First-principles data

compound  space group  system  method  result
CrZn2P2O9  C2  -  r²SCAN  total magnetic moment per atom 0.14 Bohr magnetons per atom
GaCaLi  P-6m2  keeping the LiCaSn lattice  r²SCAN  lowest optical phonon frequency at Γ (imaginary shown as negative) 47.57 1/cm
AuBr (gold(I) bromide)  -  2D sheet  vdW-DF  ionisation energy 6.48 eV
HfSi5N8  I-4  ε_[001] = +1.6%, uniaxial  GGA-PBEsol  calculated smallest valence-to-conduction band gap at the same k-point 3.357 eV